DFT results

LDA run on Si₄C₃Ge (space group Pm, monoclinic), B_C center (site 3 of 3), x_B = 16.7% finished: electronic density of states near the Fermi level (within about 0.4 eV) = 0.077 states/eV per atom
PBE run on Li₆PtPb₂ (space group P6̄2m, hexagonal), Sb_Pb center, 1 out of 6 (remark: doubtful: it includes the strain energy of another functional's geometry) finished: energy of substitution = -0.83 eV
HSE06@PBE run on SnO2 (space group P3121), (0001) surface, 6.3 Å film finished: calculated E_g = 2.99 eV; vs experiment: SnO2 (P42/mnm): band gap = 3.6 eV (n-type)
r²SCAN run on MgNi₄S₈ (space group R3̄m, rhombohedral), Sn_Ni center (site 2 of 2), 1 out of 8 (remark: doubtful: it includes the strain energy of another functional's geometry) finished: energy of substitution = -0.34 eV
PBEsol run on HfZrCN (space group P3m1, trigonal), (112̄0) surface, 4.8 Å thin film finished: mean nearest-neighbour distance = 2.119 angstrom, distance between the top and bottom atomic planes of the slab = 3.134 angstrom, minimum interatomic distance = 2.053 angstrom
PBEsol run on GaAlSe₃ (space group Cc, monoclinic) finished: Debye temperature derived from elastic moduli = 248.4 K
vdW-DF2 run on HgCd2ZnO4 (space group P3m1), (11-20) surface, 6.9 Å film (remark: doubtful: it includes the strain energy of another functional's geometry) finished: γ_surf = 0.82 J/m2
PBE+D3(BJ) run on TaWSe₄ (space group C2/m, monoclinic) finished: lattice constant a = 25.94 angstrom, length of lattice vector b = 3.354 angstrom, lattice constant c = 5.814 angstrom, mass density = 9.169 g cm⁻³, mean nearest-neighbour distance = 2.552 angstrom, conventional unit-cell parameter β = 102.9 °; vs experiment: W0.50Ta0.50Se2 (alloy, CdCl2 type, R-3m): density = 8.999 g/cm³ (powder, X-ray density)
PBE+D3(BJ) run on H₄NBr phase IV, (110) surface, 14.0 Å thin film finished: calculated E_g = 3.75 eV
PBEsol run on Si3C (space group R3m), (11-20) surface, 8.2 Å film finished: work function = 4.68 eV
MACE-MPA-0 (machine-learned potential) run on In₄N₃BrCl₂ (space group Cm, monoclinic) (remark: doubtful: it relaxed to a cell whose proportions differ from the given one's by over 8%) finished: VRH shear modulus G = 10.22 GPa, VRH Young's modulus = 27.19 GPa, highest Γ-point phonon frequency of the simulation cell = 682.6 cm-1, energy relative to the composition-weighted average of In₄N₃Cl₃ and In₄N₃Br₃ in their Cm forms = -7.369 meV atom⁻¹, ν_VRH = 0.331, longitudinal wave velocity of the polycrystalline aggregate = 2.959 km/s
WC run on Ga₂AlBN₂As₂ (space group Pm, monoclinic) finished: electronic density of states near the Fermi level (within about 0.4 eV) = 0.097 states/eV per atom